Simulation summary

GaN, Li atom occupying a Ga lattice site (LiGa), -2 charge state, 1 × 10²⁰ defects per cm³, excluding scattering by free carriers, isotropic average | r2SCAN + T-matrix and Boltzmann transport (remark: this method missed its lab check on dopants that give free carriers; the defect's scattering is probably a little low) | lattice thermal conductivity κ_L at 300 K for a boundary mean free path of 20 nm 16.3 W/m·K | lattice thermal conductivity κ_L at 300 K for a boundary mean free path of 100 nm 36.4 W/m·K | lattice thermal conductivity κ_L at 300 K for a boundary mean free path of 1000 nm 73.5 W/m·K
β-Ga2O3 (C2/m), Mn on Ga's site, charge +1, spin 3/2, on the Ga site with 6 O at a mean 2.00 Å, about Cs symmetry, nucleus: O with 2 Ga at 1.87 to 2.00 Å and 1 Mn at 1.88 Å, 1.88 Å from the atom with the most spin, mean of 2 alike | hybrid DFT (HSE06) | ¹⁷O HFC principal value A_ii (lowest in magnitude) -1.85 MHz | intermediate-magnitude principal value of the ¹⁷O hyperfine tensor -6.78 MHz | ¹⁷O HFC principal value A_ii (greatest in magnitude) 8.49 MHz | core-polarization contribution to the ¹⁷O isotropic hyperfine coupling constant -0.18 MHz
reaction Ru(tmm)(CO)3(g) + 4 NH3(g) → Ru(s) + 4 HCN(g) + 3 CO(g) + 7 H2(g), tmm: trimethylenemethane | rev-vdW-DF2 (remark: this method missed its lab check, putting depositions too far uphill) | reaction energy without zero-point or thermal corrections 10.83 eV | free energy change of the reaction at 200 °C, 1 bar of each gas 3.24 eV | free energy change of the reaction at 300 °C, 1 bar of each gas 2.02 eV | free energy change of the reaction at 400 °C, 1 bar of each gas 0.79 eV
germanium-doped P6₃mc GaN with 2.08% substitution on the gallium sublattice (9.2×10²⁰ dopant atoms/cm³), periodic neutral impurities, r2SCAN lattice of the undoped host, spin-orbit coupling neglected | LAK on r2SCAN geometries (remark: not checked against measurements) | ε_F − ε_c for rigid undoped-host bands at matched electron concentration 1.134 eV | D(E_F) for rigid bands of the pure host at matched electron density 1.7e+21 per eV per cm³
polar orthorhombic ZrO₂, Mo interstitial defect (Moᵢ) | DD-RSH-CAM (remark: this charge state isn't settled) | d_min(Mo–O), q = +6 1.81 Å | d_min(Mo–O), q = +5 1.83 Å | d_min(Mo–O), q = +4 1.93 Å | d_min(Mo–O), q = +3 2.01 Å | d_min(Mo–O), q = +1 2.06 Å | d_min(Mo–O), q = 0 2.08 Å
β-Si₃N₄(0001) terminated with 6.0 NH₂ and 6.0 NH groups per nm², reaction N-H* + SiH3(NSi2H6) → N-SiH2(NSi2H6)* + H2 (first ligand exchange), 1.50 nm² supercell | rev-vdW-DF2//r2SCAN+rVV10 (remark: not checked against measurements; includes a rearrangement after desorption) | ΔE_des of the gaseous product -0.09 eV
isolated Cu adatom on Cu(100) with 0.25 ML of Zr substituted into the surface layer | DFT (PBEsol) (remark: the same calculation in r2SCAN+rVV10 missed its lab check on metal adatoms; the adatom is metastable, as it's lower once it enters or rearranges the surface; the adatom is partly embedded, or the surface buckles under it; the added element's arrangement is assumed) | adatom adsorption energy E_ads (gas-phase atom as zero, negative if bound) -4.014 eV
alpha-GeSe (Pnma), Br on Se's site | DD-RSH-CAM (remark: a charge may not be stable; a further charge may be stable; this method missed its lab check) | most positive stable charge state 1 e | lowest value of q among the stable charge states -1 e
reaction Rh(Me-amd)(CO)2(g) + 3 O2(g) → Rh(s) + 4 CO2(g) + 2 HCN(g) + 7/2 H2(g), Me-amd: N,N'-dimethylacetamidinate | ωB97M(2) with measured sublimation enthalpies (remark: the same calculation in ωB97M-V missed its lab check) | heat of reaction at 298 K (ΔH) -10.75 eV
gas-phase dissociative electron attachment e⁻ + SiMe2(NMe2)2 → SiMe2(NMe2)⁻ + NMe2 | ωB97M-V//ωB97X-D3(BJ) (remark: not checked against measurements) | reaction threshold energy from thermochemistry at 0 K 3.26 eV
Mg/1H-MoSe₂ free-standing monolayer with one Se2 double vacancy, both Se atoms of a column removed (one Mg atom) | RPBE on r2SCAN+rVV10 geometries (remark: the same calculation in r2SCAN+rVV10 missed its lab check) | E_b at the lowest-energy site, relative to the free atom (positive = bound) 0.70 eV | relative energy of the permeation transition state (reference: isolated atom) 1.66 eV | energy at the global minimum site vs. adatom on the pristine sheet -0.68 eV | transition-state energy of through-layer migration, adatom on the pristine layer as reference 1.67 eV
HfZrO4 (Pc), Co migration by the interstitial mechanism, an ordered alloy, path: the lowest for long-range travel along one line, charge +3 | hybrid DFT (HSE06) (remark: a change of spin could lower the barrier; a rival form or path lies close; the supercell may bias an open shell's anisotropy; not checked against measurements) | ΔP_min, lowest principal value of the transition-state elastic dipole tensor less the orientational average of the ground-state one (P > 0 for expansion) -8.8 eV | second-largest eigenvalue of the migration dipole tensor P_sad − ⟨P_gs⟩, ground state averaged over its orientations, positive sign for dilation 2.1 eV | maximum eigenvalue of the elastic dipole difference P_saddle − ⟨P_gs⟩, with ⟨ ⟩ the average over orientations (positive = expansive) 10.6 eV
Ta(NH₃)Cl* → TaCl* + NH₃* on the N-terminated ε-TaN(10-11) surface | rev-vdW-DF2 | breaking Ta-N bond distance at the TS 3.17 Å | absolute value of the transition-state imaginary frequency, frozen slab 39 cm^-1 | net QTAIM charge on the adsorbate in the transition state 0.68 e | ΔE_ZPE‡ for the forward reaction -0.02 eV
gas-phase ion-pair formation e⁻ + AlMe2(PH3) → AlMe2⁻ + PH3⁺ + e⁻ | ωB97M-V//ωB97X-D3(BJ) (remark: not checked against measurements) | reaction threshold energy from thermochemistry at 0 K 9.24 eV
Si₂N₂O (Cmc2₁), vacancy on the N sublattice next to a F atom occupying an O lattice site (VN–FO), charge +1, spin 1/2, about C1 symmetry, nucleus: Si with 2 N at 1.72 to 1.73 Å, 2.65 Å from the atom with the most spin | PBEsol on HSE06 geometries (remark: this charge is never the stable one; the isotropic part lacks core polarization) | isotropic ²⁹Si hyperfine parameter A_iso 47.8 MHz | ²⁹Si anisotropic HFCC A_aniso (A∥ = A_iso + 2A_aniso) -19.9 MHz
Mo (Im-3m), freestanding 0.91-nm-thick (111)-oriented thin film, 10-layer slab at 300 K, current in the [10-1] direction | PBEsol on rescaled r2SCAN geometries (remark: not checked against measurements) | Sharvin conductance per width G_Sh/W at a Fermi-level offset of -0.2 eV 8.55 G₀/nm | Sharvin conductance per width G_Sh/W at a Fermi-level offset of -0.1 eV 7.61 G₀/nm | Sharvin conductance per width G_Sh/W at a Fermi-level offset of +0.1 eV 7.15 G₀/nm | Sharvin conductance per width G_Sh/W at a Fermi-level offset of +0.2 eV 6.16 G₀/nm
a-In–Ga–Zn–O with cation ratio In:Ga:Zn = 4:1:1, Zn atom (bonded to 4 O; to 5 O without the defect; 2.53 Å from the defect) at an O vacancy (charge 0; the missing O was bonded to 1 In, 1 Ga and 2 Zn; nearest metals Ga at 1.6 Å, In at 1.7 Å, Zn at 2.4 Å, Zn at 2.5 Å and Zn at 3.5 Å) | LAK on r2SCAN geometries (remark: such values missed their lab check; a learned potential made the glass; the sign means little, as η is near 1) | electric quadrupole interaction constant C_Q(⁶⁷Zn) -13.6 MHz
gas-phase ligand substitution of Al(CH₃)₂Cl with SiH₃N(CH₃)₂, giving Al(N(CH₃)₂)(CH₃)Cl and releasing SiH₃CH₃ | r2SCAN-D4//ωB97X-D3(BJ) (remark: not checked against measurements) | enthalpy of reaction at 298 K -46.2 kJ mol⁻¹
Pd₂Si (P-62m), atomic site-swapping disorder, chemical long-range order 0.90 on a scale from 0 for random to 1 for ordered | DFT (PBEsol) (remark: a cell changed shape, which a film might not allow) | typical nearest-neighbour Si–Si separation 3.30 Å | typical shortest Si–Pd distance for each Si atom 2.39 Å | typical nearest-neighbour Pd–Pd separation 2.77 Å
TiN(001)/P4mm-PbTiO₃(001)/TiN(001) capacitor under short-circuit boundary conditions, 16 cation planes thick, ending in TiO2 below and PbO above, rock-salt TiN strained to fit the film, abrupt single-domain model, polarized away from the top interface | PBEsol on r2SCAN+rVV10 geometries (remark: the same calculation in HSE06 missed its lab check; the electrode is strained by up to 8.1%; sensitive to the k-mesh; carriers spilled into the film in r2SCAN+rVV10, so barriers and fields reflect a pinned band edge, not the interface) | n-type SBH (polarization away from the interface) -0.12 eV | n-type Schottky barrier with polarisation pointing towards the interface -0.35 eV | E_F − E_V at the interface that the polarisation points away from 1.76 eV | Φ_p (P pointing toward the interface) 1.99 eV
the gas-phase ligand exchange ScCl3 + Zn(C2H5)2 → Sc(C2H5)Cl2 + Zn(C2H5)Cl | r2SCAN-D4//ωB97X-D3(BJ) (remark: not checked against measurements) | enthalpy of reaction at 298 K 33.8 kJ mol⁻¹
a shorted capacitor of polar (Pca21) ZrO2 (001) between Si-ended NiSi2(001) electrodes, 8 cation planes thick, fluorite-type NiSi2 strained to fit the film, abrupt single-domain model, polarization counted from cubic fluorite | r2SCAN+rVV10 (remark: not checked against measurements; the electrode is strained by up to 5.8%; an electrode reconstructed) | P_⊥(mid-film)/P_⊥(bulk) 99 %
SiI3OC(CH3)(CHC(CH3)(O)) adsorbed on Si-terminated CoSi2(111) | r2SCAN+rVV10//rev-vdW-DF2 (remark: the same calculation in rev-vdW-DF2 missed its lab check; a lower, chelated state may have been missed) | adsorption energy E_ads (negative = bound) -1.74 eV | formation energy with gas-phase CH₄, H₂O, SiH₄, HI and H₂ molecules as reference 1.75 eV
parallel ZrSe₂ homobilayer with the stacking sequence AbC BcA, sites labeled bottom to top, uppercase for anions and lowercase for cations | optB86b-vdW (remark: not checked against measurements) | valence band maximum with respect to the top-surface vacuum level -5.665 eV | E_CBM w.r.t. the vacuum above the top surface -5.403 eV